DFT results

formula	space group	case	theory	result
BaPd4Ge4	I4/m	(001) surface, 7.2 Å film	WC	near-Fermi-level density of states (DOS, window half-width ≈ 0.2 eV) 0.540 states/eV per atom
TiNbGe	P4/nmm	-	PBEsol	near-Fermi-level density of states (DOS, window half-width ≈ 0.2 eV) 0.629 states/eV per atom; G$_{VRH}$ 75.76 GPa; polycrystalline Young's modulus (Hill) 197.9 GPa; second-order elastic constant C$_{11}$ 230.0 GPa; second-order elastic constant C$_{12}$ 169.3 GPa; second-order elastic constant C$_{13}$ 99.93 GPa
intermetallic CaMg$_2$Zn$_9$	C2/m	(100) surface plane, 12.7 Å thick film	BEEF-vdW	near-Fermi-level density of states (DOS, window half-width ≈ 0.2 eV) 0.325 states/eV per atom
intermetallic YFe$_4$Sn$_6$	I$\bar{4}$2m	(001) surface plane, 14.1 Å thick film	BEEF-vdW	near-Fermi-level density of states (DOS, window half-width ≈ 0.2 eV) 0.712 states/eV per atom; spin polarization ratio near the Fermi energy -24.41 %; maximum site-projected spin moment 2.437 Bohr magnetons